gaseous Ni(C2H4)(CO), name: carbonyl(ethylene)nickel | r2SCAN-D4//ωB97X-D3(BJ) (remark: not checked against measurements; the double hybrid and the other functionals disagree) | ionisation energy (vertical) 7.83 eV | adiabatic ionization potential 7.73 eV | adiabatic electron affinity (AEA) 0.59 eV | vertical detachment energy of the anion 0.83 eV
gaseous SiClBr, name: bromochlorosilylene | ωB97X-D3(BJ) | distance between Si and Cl 2.068 Å | distance between Si and Br 2.236 Å | Br–Si–Cl angle 101 degrees